DFT results

## AlAs (F-43m), coherent twin boundary on (111), a rotation twin, with 10×10²⁰ free electrons per cm³
PBEsol on r2SCAN geometries results
remark: not checked against measurements
planar fault energy: 24.7 mJ/m²

## GaAs (F-43m), antiphase boundary on (110), after sliding sideways from the ideal structure, under 2% compressive biaxial strain in the plane
r²SCAN results
remark: not checked against measurements
planar fault energy: 520 mJ/m²